Simulation summary

compound & symmetry & system & measured & functional & result \\
\hline
InSe & P3m1 & - & InSe (phase not stated): formation enthalpy = -118 kJ/mol (298.15 K) & r2SCAN+rVV10 & E$_{form}$ -0.51 eV/atom \\
FH$_5$O$_2$ & C2, no. 5 & - & - & r2SCAN & net magnetization 0.00 μB/atom \\
ReTc$_3$ & P6$_3$/mmc, no. 194 & - & - & linear response in PBEsol & electron-phonon coupling strength 0.86 \\
RbNa2Nb3O9 & Amm2 & - & - & r2SCAN+rVV10 & mass density 4.83 g/cm^3; formation energy with respect to competing phases 22 meV/atom; cohesive energy 6.02 eV/atom \\
As$_4$Ga$_5$Si$_{11}$ & Pm, no. 6 & - & - & r2SCAN & net magnetization 0.00 μB/atom \\
H$_4$La$_2$O$_2$Sr & I4/mmm, no. 139 & - & - & r2SCAN, averaged at 300 K & ⟨m$_h$*⟩ 0.60 m0 \\
Al$_3$NiPdY & P-6m2, no. 187 & element: Y & - & a learned potential, harmonic, on a structure that the potential relaxed and DFT didn't & MLIP-predicted lowest ω$_{opt}$(Γ) (< 0 if imaginary) 131 cm-1; highest Γ-point phonon frequency without LO-TO splitting (machine-learning potential) 472 cm-1; minimum phonon frequency over cell-doubling q-points with a machine-learned interatomic potential (negative values denote imaginary frequencies) 86 cm-1; most negative phonon frequency (MLIP, 0 if no imaginary modes) 0 cm-1; upper limit of the phonon spectrum predicted by an ML potential 480 cm-1; average phonon frequency from a machine-learning interatomic potential 204 cm-1 \\
B$_2$Ir$_2$Ta & Cc, no. 9 & - & - & r2SCAN & volume per atom 11.5 Å³ per atom \\
Tl2Ag2SnTe4 & C222 & - & - & r2SCAN+rVV10 & volume per atom 32.4 Å³ per atom \\
HfI$_4$Te$_4$Th & C2, no. 5 & - & - & HSE06 & theoretical minimum vertical gap between the valence and conduction bands 1.35 eV \\
CuH$_2$La$_2$Ru & R3m, no. 160 & - & - & r2SCAN & transport spin polarization (negative if minority spins dominate) 0.0 %; ħω_p (minimum over directions) 2.37 eV; highest Drude plasma frequency along any direction 2.74 eV; resistivity × mean free path (ρλ) 29.7 10⁻¹⁶ Ω m²; resistivity–mean free path product along the most favorable axis 24.6 10⁻¹⁶ Ω m²; resistivity–mean free path product along the least favorable axis 33.2 10⁻¹⁶ Ω m² \\
In$_2$MnNiO$_6$ & P2$_1$/c, no. 14 & - & - & r2SCAN+U & theoretical E$_g$ 1.79 eV \\
β-osmium tetraphosphide & P-1, no. 2 & - & band gap = 0.6 eV (h, triclinic, powder, 450 to 500 K, thermal gap, twice the resistivity activation energy, resistivity vs temperature) & evGW0 & theoretical E$_g$ 1.84 eV \\
AuHgPS$_4$ & C2, no. 5 & - & - & r2SCAN+D4 & mass density 5.37 g/cm^3 \\
Hf$_3$NSi & Cmcm, no. 63 & - & - & PBEsol, quasi-harmonic to first order & DFT-PBEsol average linear TEC in the range 300–1000 K 7.3 10⁻⁶/K; α$_L$ (directional mean, 300 K, PBEsol) 6.5 10⁻⁶/K; Grüneisen γ (PBEsol, 300 K) 1.53; PBEsol thermal pressure coefficient at 300 K 3.58 MPa/K \\
Ag$_2$CdI$_2$Te & Imm2, no. 44 & - & - & r2SCAN+rVV10 & CBM effective mass 0.17 m0 \\